trigonal Pt₂ScLaGe₂ in P3̄m1 by SevenNet-l3i5 (machine-learned potential) => compression modulus 107 GPa
cubic InAgIrMg in F4̄3m by r²SCAN => density of states within about 0.2 eV of the Fermi energy 0.379 states/eV per atom, average Fermi velocity 8.353 10⁵ m/s, Drude ħω_p (rms average over x, y and z) 6.810 eV, ⟨ρλ⟩ (orientational average) 9.920 10⁻¹⁶ Ω m²
monoclinic Al₄La₄SeS in C2/m by HISS+SOC => density of states within about 0.2 eV of the Fermi energy 0.312 states/eV per atom
orthorhombic HgMg₂O₃ in Cmcm by GGA-PBEsol => density of states within about 0.4 eV of the Fermi energy 0.061 states/eV per atom, Hill shear modulus 54.05 GPa, VRH Young's modulus 144.0 GPa, isotropic Poisson ratio (VRH) 0.332, polycrystalline P-wave velocity 5.453 km s⁻¹, polycrystalline shear wave velocity 2.735 km s⁻¹